Calculated properties

Within r2SCAN meta-GGA, tetragonal Y2PtZn (P4/mmm, No. 123) ((001) biaxial strain, ε = -0.5%) is found to have a density of states within about 0.2 eV of the Fermi level of 0.525 states/eV per atom, a mean Fermi velocity of 5.052 10⁵ m/s, an energy relative to the unstrained cell of 0.665 meV/atom and a mean in-plane stress, positive in tension of -0.747 GPa.